DFT results

transition-state theory on rev-vdW-DF2//r2SCAN+rVV10 predicts that the reaction Ru(tmm)(CO)3 → Ru(tmm)(CO)2* + CO (Ru(tmm)(CO)3 = tricarbonyl(trimethylenemethane)ruthenium) at a full inhibitor layer of bis(dimethylamino)dimethylsilane (bound by SiMe2(NMe2)2 + H* → SiC4H12N* + C2H7N; 3.1 per nm²) on a-Ta2O5 with a surface OH coverage of 4.7 per nm² (10 Pa gas pressure, 1.27 nm² cell) (remark: not checked against measurements; from a constrained structure, not a true saddle; one patch of a glass that a learned potential made; the final products' energy is unknown; the slab has a lower form; with estimated vibrations) has a log10(r_net / s⁻¹) per site at 150 °C, competing reactions neglected of -51.7, a log10(r_net / s⁻¹) per site at 250 °C, competing reactions neglected of -42.0 and a log10(r_net / s⁻¹) per site at 350 °C, competing reactions neglected of -35.4. transition-state theory on HSE06-D3(BJ)//r2SCAN+rVV10 predicts that the reaction N-H* + SiH3(NiPr2) → N-SiH3* + HNiPr2 (SiH3(NiPr2) = (diisopropylamino)silane) on a-Si3N4 slab terminated by NH2 (4.3 nm⁻²) and NH (4.3 nm⁻²) (10 Pa gas pressure, 1.16 nm² cell) (remark: r2SCAN+rVV10 missed its lab check on sticking probabilities; a lower path may exist; its edge-sharing tetrahedra may be unusually reactive; one patch of a glass that a learned potential made; the slab has a lower form) has a log10(r_net / s⁻¹) per site at 150 °C, competing reactions neglected of -6.5, a log10(r_net / s⁻¹) per site at 250 °C, competing reactions neglected of -5.7, a log10(r_net / s⁻¹) per site at 350 °C, competing reactions neglected of -5.1 and a log10(r_net / s⁻¹) per site at 450 °C, competing reactions neglected of -4.7. transition-state theory on r2SCAN+rVV10 gives the reaction SiMe2(NMe2)2 → SiMe2(NMe2)* + NMe2* (SiMe2(NMe2)2 = bis(dimethylamino)dimethylsilane) on W (110), bare (10 Pa gas pressure, 1.13 nm² cell) (remark: this method missed its lab check on sticking probabilities; crowded by its periodic images) a log10(r_net / s⁻¹) per site at 150 °C, competing reactions neglected of 4.3, a log10(r_net / s⁻¹) per site at 250 °C, competing reactions neglected of 4.3, a log10(r_net / s⁻¹) per site at 350 °C, competing reactions neglected of 4.2 and a log10(r_net / s⁻¹) per site at 450 °C, competing reactions neglected of 4.2. transition-state theory on r2SCAN+rVV10 gives the reaction O-H* + HfCl4 → O-HfCl3* + HCl at a full inhibitor layer of butanoic acid (bound by nPrCOOH + OH* → C4H7O2* + H2O; 3.4 per nm²) on amorphous SiO2 with 4.1 OH per nm² (1.45 nm² cell, gas at 10 Pa) (remark: not checked against measurements; from a constrained structure, not a true saddle; one patch of a glass that a learned potential made; the slab has a lower form; with estimated vibrations) a log10(r_net / s⁻¹) per site at 150 °C, competing reactions neglected of -10.4, a log10(r_net / s⁻¹) per site at 250 °C, competing reactions neglected of -5.9 and a log10(r_net / s⁻¹) per site at 350 °C, competing reactions neglected of -3.5. transition-state theory on rev-vdW-DF2//r2SCAN+rVV10 predicts that the reaction BCl3 → BCl2* + Cl* on H/Si(100)-(2×1) at one H per dimer atom (10 Pa gas pressure, 1.18 nm² cell) (remark: this method missed its lab check on sticking probabilities; with estimated vibrations) has a log10(r_net / s⁻¹) per site at 150 °C, competing reactions neglected of -18.2, a log10(r_net / s⁻¹) per site at 250 °C, competing reactions neglected of -14.7, a log10(r_net / s⁻¹) per site at 350 °C, competing reactions neglected of -12.4 and a log10(r_net / s⁻¹) per site at 450 °C, competing reactions neglected of -11.9. transition-state theory on r2SCAN+rVV10 predicts that the reaction [C2F3O2]* + Hf(NMe2)4 → NMe2* + [C2F3O2]Hf(NMe2)3* (Hf(NMe2)4 = tetrakis(dimethylamido)hafnium) at a full inhibitor layer of CF3COOH (bound by CF3COOH → C2O2F3* + ½ H2; 6.3 per nm²), less one molecule per cell, on bare Ru(0001) (1.57 nm² cell, gas at 10 Pa) (remark: not checked against measurements; from a constrained structure, not a true saddle; the adsorbed precursor is ionized, so this holds only at about one per cell; with estimated vibrations) has a log10(r_net / s⁻¹) per site at 150 °C, competing reactions neglected of -11.4, a log10(r_net / s⁻¹) per site at 250 °C, competing reactions neglected of -10.5 and a log10(r_net / s⁻¹) per site at 350 °C, competing reactions neglected of -9.8. transition-state theory on rev-vdW-DF2//r2SCAN+rVV10 gives the reaction Ru(C5H5)(C5H4)* + H2 → RuH(C5H4)* + CpH on Cu2O(100) with 5.6 bridging OH per nm² (a model of copper's native oxide), carrying the product of RuCp2 → C10H9Ru* + H* (by C-H scission, and then H2O leaves to the gas, taking the surface's OH with it) (10 Pa gas pressure, 1.43 nm² cell) (remark: not checked against measurements; the precursor's own reaction is doubtful) a log10(r_net / s⁻¹) per site at 150 °C, competing reactions neglected of -20.8, a log10(r_net / s⁻¹) per site at 250 °C, competing reactions neglected of -15.3, a log10(r_net / s⁻¹) per site at 350 °C, competing reactions neglected of -11.7 and a log10(r_net / s⁻¹) per site at 450 °C, competing reactions neglected of -9.1. transition-state theory on rev-vdW-DF2//r2SCAN+rVV10 predicts that the reaction Ru(tmm)(CO)3 → Ru(tmm)(CO)2* + CO (Ru(tmm)(CO)3 = tricarbonyl(trimethylenemethane)ruthenium) at a full inhibitor layer of trimethoxy(propyl)silane (bound by Si(nPr)(OMe)3 + H* → SiC5H13O2* + CH4O; 2.5 per nm²), less one molecule per cell, on amorphous HfO2 with 6.7 OH per nm² (1.19 nm² cell, gas at 10 Pa) (remark: not checked against measurements; one patch of a glass that a learned potential made; with estimated vibrations) has a log10(r_net / s⁻¹) per site at 150 °C, competing reactions neglected of -19.9, a log10(r_net / s⁻¹) per site at 250 °C, competing reactions neglected of -16.2 and a log10(r_net / s⁻¹) per site at 350 °C, competing reactions neglected of -13.7. transition-state theory on optB88-vdW//r2SCAN+rVV10 predicts that the reaction C8H17S* + H* → OctSH at a full inhibitor layer of 1-octanethiol (bound by OctSH + OH* → C8H17S* + H2O; 4.5 per nm²) on a-Al2O3 with a surface OH coverage of 7.2 per nm² (1.11 nm² supercell) (remark: r2SCAN+rVV10 missed its lab check on layers' densities and losses; one patch of a glass that a learned potential made; the loss may only thin the layer; the saddle may be that of another motion; the slab has a lower form) has a log10(r_net / s⁻¹) per site at 150 °C, competing reactions neglected of -4.3, a log10(r_net / s⁻¹) per site at 250 °C, competing reactions neglected of 0.5, a log10(r_net / s⁻¹) per site at 350 °C, competing reactions neglected of 3.7 and a log10(r_net / s⁻¹) per site at 450 °C, competing reactions neglected of 5.7. transition-state theory on HSE06-D3(BJ)//r2SCAN+rVV10 gives the reaction MoCl5 → MoCl4* + Cl* at a full inhibitor layer of butylphosphonic acid (bound by BuPO3H2 + OH* → PC4H10O3* + H2O; 1.4 per nm²) on amorphous WO3 with an OH density of 4.1 nm⁻², as a model of native W oxide (10 Pa gas pressure, 1.46 nm² cell) (remark: not checked against measurements; from a constrained structure, not a true saddle; in the adsorbed product the ligand only bridges to the surface; one patch of a glass that a learned potential made; the product can fall back, so it assumes a further step that takes 1 s; with estimated vibrations) a log10(r_net / s⁻¹) per site at 250 °C, competing reactions neglected of -6.3, a log10(r_net / s⁻¹) per site at 400 °C, competing reactions neglected of -7.9 and a log10(r_net / s⁻¹) per site at 550 °C, competing reactions neglected of -8.9. transition-state theory on optB88-vdW//r2SCAN+rVV10 gives the reaction benzotriazole → C6H5N3* (with its ring open) on pristine (100) surface of TiN (10 Pa gas pressure, 1.16 nm² cell) (remark: r2SCAN+rVV10 missed its lab check on sticking probabilities; the product can fall back, so it assumes a further step that takes 1 s) a log10(r_net / s⁻¹) per site at 150 °C, competing reactions neglected of 4.4, a log10(r_net / s⁻¹) per site at 250 °C, competing reactions neglected of 4.2, a log10(r_net / s⁻¹) per site at 350 °C, competing reactions neglected of 2.2 and a log10(r_net / s⁻¹) per site at 450 °C, competing reactions neglected of 0.0. transition-state theory on r2SCAN+rVV10 gives the reaction O-H* + HfCl4 → O-HfCl3* + HCl at a full inhibitor layer of (dimethylamino)trimethylsilane (bound by SiMe3(NMe2) + H* → SiC3H9* + C2H7N; 2.7 per nm²) on model native oxide of Mo: a-MoO3, 4.1 OH nm⁻² (10 Pa gas pressure, 1.46 nm² cell) (remark: not checked against measurements; a surface atom is drawn up, over an unknown barrier; from a constrained structure, not a true saddle; one patch of a glass that a learned potential made; the products lie above the transition state; with estimated vibrations) a log10(r_net / s⁻¹) per site at 150 °C, competing reactions neglected of -0.1, a log10(r_net / s⁻¹) per site at 250 °C, competing reactions neglected of 0.4 and a log10(r_net / s⁻¹) per site at 350 °C, competing reactions neglected of 0.8.